DFT results

When YPtGe2 (Immm) (r2SCAN structure, axes a < b < c) is calculated with r2SCAN+SOC + Boltzmann transport with a constant mean free path (remark: the same calculation in r2SCAN missed its lab check; so anisotropic that a polycrystal's value can lie far from the mean), the ordinary Hall coefficient for B ∥ a and ωcτ ≪ 1 at 295 K (RH < 0 for electrons) is 3.43 ×10⁻¹⁰ m³/C, the ordinary RH at 295 K (H ∥ b, low-field limit, negative if electron-like) is 3.54 ×10⁻¹⁰ m³/C, the low-field ordinary Hall coeff. (295 K, B ∥ c, n-type negative) is 7.91 ×10⁻¹⁰ m³/C and the low-field ordinary Hall constant at 295 K, averaged over field directions (positive if hole-like) is 4.96 ×10⁻¹⁰ m³/C.

When Mg2Pd (Fd-3m) (r2SCAN structure) is calculated with PBEsol + Boltzmann transport with a constant mean free path (remark: the same calculation in r2SCAN missed its lab check), the ordinary Hall coefficient R0 in the weak-field limit at 295 K (negative for electron-like carriers) is -1.27 ×10⁻¹⁰ m³/C.